First-principles data

According to HISS, Mo2CrRuN4 (P-3m1) has a DOS within ~0.4 eV of E_F of 0.308 states/eV per atom. According to N12, YZrMo₄ (#216) has a DOS within ~0.4 eV of E_F of 0.916 states/eV per atom. According to hybrid DFT (HSE06), the neutral Pt vacancy in PtPd₃Sb (#12) (30-atom supercell) has a DOS within ~0.4 eV of E_F of 0.418 states/eV per atom. At the HSEsol level, BaZnGa₂Al (#119) shows a DOS within ~0.4 eV of E_F of 0.285 states/eV per atom. At the DFT-PBEsol level, NbMoRu6 (P4/mmm) shows a DOS within ~0.4 eV of E_F of 1.027 states/eV per atom. At the hybrid DFT (HSE06) level, Zn substituting for Al (site 2 of 4) in Hf3NbAl8 (Cm) (1 in 24) shows a DOS within ~0.4 eV of E_F of 0.285 states/eV per atom. At the r²SCAN+rVV10+SOC level, neutral H at an interstitial site in MgIrZn₂O₆ (#146) (40-atom supercell) shows a DOS within ~0.4 eV of E_F of 0.421 states/eV per atom. At the DFT-PBEsol level, Mg4PdAg2Sn (C2/m) shows a DOS within ~0.4 eV of E_F of 0.294 states/eV per atom. At the DFT (r2SCAN) level, ZrCoSi (#62) shows a DOS within ~0.4 eV of E_F of 0.659 states/eV per atom. At the r²SCAN-L level, TaNb₂CN₂ (#156) shows a DOS within ~0.4 eV of E_F of 0.320 states/eV per atom. According to DFT (r2SCAN), Ge substituting for Al (next to 6 Al, 4 Ni and 4 Ru) in RuRhNiAl3 (P4mm) (1 in 12) has a DOS within ~0.4 eV of E_F of 0.283 states/eV per atom. At the WC level, Ba₂TiSnS₆ (#99) shows a DOS within ~0.4 eV of E_F of 0.230 states/eV per atom. According to DFT (r2SCAN), a neutral N interstitial in ZnGa3Al12 (P4/mmm) (32-atom cell) has a DOS within ~0.4 eV of E_F of 0.349 states/eV per atom. According to r²SCAN+SOC, a Te-on-As substitution (site 3 of 3) in Al₅BN₃As₃ (#156) (sublattice concentration 1/12) has a DOS within ~0.4 eV of E_F of 0.105 states/eV per atom. At the DFT-PBEsol level, a neutral Cr-on-Ti antisite defect in TiCrCo₂ (#123) (32-atom supercell) shows a DOS within ~0.4 eV of E_F of 0.802 states/eV per atom, a degree of spin polarisation around E_F of 50.66 %, a cell spin magnetic moment of 33.7 μB and a largest on-site spin moment of 2.157 μB. According to DFT (r2SCAN), a neutral N interstitial in Ta3W5 (Im-3m) (32-atom cell) has a DOS within ~0.4 eV of E_F of 0.443 states/eV per atom. According to DFT (r2SCAN), a Ga-on-Ti substitution in ordered Zr₀.₅Ti₀.₅Te₂ (#10) (sublattice concentration 1/4) has a DOS within ~0.4 eV of E_F of 0.349 states/eV per atom. According to DFT (LDA), Sr substituting for Ca in CaPd6Bi (P4/mmm) (1 in 4) has a DOS within ~0.4 eV of E_F of 0.550 states/eV per atom. At the DFT-PBEsol level, Li substituting for Ga (10-fold site) in BaZn2Ga6 (P4/mmm) (1 in 24) shows a DOS within ~0.4 eV of E_F of 0.321 states/eV per atom. According to DFT (r2SCAN), a Pb-on-Ir substitution in A15 Cr₃Ir (sublattice concentration 1/8) has a DOS within ~0.4 eV of E_F of 1.206 states/eV per atom. At the DFT (r2SCAN) level, VCrMnGe (F-43m) (remark: doubtful) shows a DOS within ~0.4 eV of E_F of 0.505 states/eV per atom, a degree of spin polarisation around E_F of -86.31 % and a largest on-site spin moment of 1.797 μB. At the hybrid DFT (HSE06) level, an In-on-Ta substitution in anti-CdI2-type ditantalum carbide (sublattice concentration 1/18) shows a DOS within ~0.4 eV of E_F of 0.205 states/eV per atom. According to mBEEF, NbRh (#123) has a DOS within ~0.4 eV of E_F of 0.850 states/eV per atom. At the DFT (r2SCAN) level, a S-on-Se substitution in Sc₄BiTe₂Se (#10) (sublattice concentration 1/4) shows a DOS within ~0.4 eV of E_F of 0.523 states/eV per atom.